According to hybrid DFT (HSE06), InGa4P2As3 in R3m (-2.4% biaxial strain in the (0001) plane) has a lattice constant a of 3.921 Å, a lattice parameter c of 49.84 Å, a ρ of 5.107 g/cm³, a nearest-neighbor distance averaged over all atoms of 2.400 Å, a minimum first-shell distance around As of 2.422 Å and a distance from As to its farthest first-shell neighbor of 2.628 Å.